- BaF₅Sb (space group Pbcm, orthorhombic): DFT-r2SCAN elongation ratio of the Wulff shape 1.55, degree of flatness of the equilibrium particle shape 1.07, surface area fraction of the dominant form on the equilibrium crystal shape 28 %, surface energy weighted by Wulff facet area fractions 0.33 J m⁻², E_f of a 5 nm nanoparticle -3.227 eV atom⁻¹, Wadell sphericity of the Wulff polyhedron 0.90
- CaGa₄Mg₈ (space group I4/mmm, tetragonal): r2SCAN+rVV10 elongation ratio of the Wulff shape 1, degree of flatness of the equilibrium particle shape 1.054, surface area fraction of the dominant form on the equilibrium crystal shape 25 %, surface energy weighted by Wulff facet area fractions 0.86 J m⁻², E_f of a 5 nm nanoparticle -0.031 eV atom⁻¹, Wadell sphericity of the Wulff polyhedron 0.97